Calculated properties

Crystal; Space group; Case; Theory; Result
RaSr2(O2)3; C2/c, monoclinic; -; r2SCAN; cell volume per atom 15.6 Å3/atom
Mg4Ti15ReN20; P2/m, monoclinic; neutral N vacancy defect; r2SCAN; ΔM_tot per vacancy 0.00 Bohr magnetons
CsCuWTe4; I-4, tetragonal; -; r²SCAN+rVV10; "modulus of rigidity 13 GPa; Young's modulus 31 GPa"
RaThSbS; P4/nmm; -; r²SCAN+rVV10; cell volume per atom 33.2 Å3/atom